crystal; symmetry; theory; remark; result
hexagonal WAl5; No. 182; r2SCAN+rVV10//rev-vdW-DF2; not checked against measurements; "Gibbs formation energy at 200 °C, harmonic phonons -0.149 eV/atom; Gibbs formation energy at 300 °C, harmonic phonons -0.145 eV/atom; Gibbs formation energy at 400 °C, harmonic phonons -0.140 eV/atom"
ZrBr4; P2/c; optB88-vdW//rev-vdW-DF2; "not checked against measurements; has imaginary modes"; "Gibbs free energy of formation at 200 °C from solid Zr and Br2 gas at 1 bar (harmonic approximation) -1.432 eV/atom; Gibbs free energy of formation at 300 °C from solid Zr and Br2 gas at 1 bar (harmonic approximation) -1.372 eV/atom; Gibbs free energy of formation at 400 °C from solid Zr and Br2 gas at 1 bar (harmonic approximation) -1.313 eV/atom"